formula; case; method; remark; ¹⁷O quadrupole coupling constant (C_Q) [MHz]
amorphous ternary oxide containing indium and gallium in a mole ratio of 1 to 5; "O atom (bonded to 1 In and 2 Ga; 3.24 Å from the defect) at an O vacancy holding two H (charge 0; as two H on metals; the missing O was bonded to 1 In and 2 Ga; nearest metals Ga at 2.0 Å, In at 2.0 Å, Ga at 2.4 Å, Ga at 3.0 Å and Ga at 3.2 Å)"; LAK on r²SCAN geometries; "such values missed their lab check; a learned potential made the glass"; 5.74
a-InGaZnO (In:Ga:Zn = 1:4:1); O atom (bonded to 2 In and 1 Zn at 1.89 to 2.12 Å), melt-quench model no. 5, without defects; HSE06 on r²SCAN geometries; "such values missed their lab check; a learned potential made the glass"; 5.07
amorphous ternary oxide containing indium and gallium in a mole ratio of 1 to 2; "O atom (bonded to 4 In; 3.53 Å from the defect) at interstitial H (charge -1; as a hydroxyl; nearest metals Ga at 2.4 Å, Ga at 2.5 Å, Ga at 2.6 Å, Ga at 2.6 Å and In at 2.8 Å)"; LAK on r²SCAN geometries; "such values missed their lab check; a learned potential made the glass; metals trap two of the electrons, and in HSE06 such forms are almost never as stable as charge +1; includes a lasting rearrangement of the glass"; 3.11
a-InGaZnO (In:Ga:Zn = 1:1:2); "O atom (bonded to 1 Ga and 3 Zn; 2.54 Å from the defect) at an O vacancy with one H 3.4 Å away (charge -1; as H on metal; the missing O was bonded to 1 Ga and 3 Zn; the metals nearest to the vacant site are Zn at 1.5 Å, Ga at 1.6 Å, Zn at 2.8 Å, Zn at 3.3 Å and Zn at 3.4 Å)"; LAK on r²SCAN geometries; "such values missed their lab check; a learned potential made the glass; metals trap two of the electrons, and in HSE06 such forms are almost never as stable as charge +1"; 2.08